Calculated properties

the Bethe-Salpeter equation (on r2SCAN's bands, from G0W0's gap) predicts that Zn2Se4O9 in #5 (gap: G0W0) has a theoretical first bright exciton energy (based on the G0W0 gap) of 2.93 eV.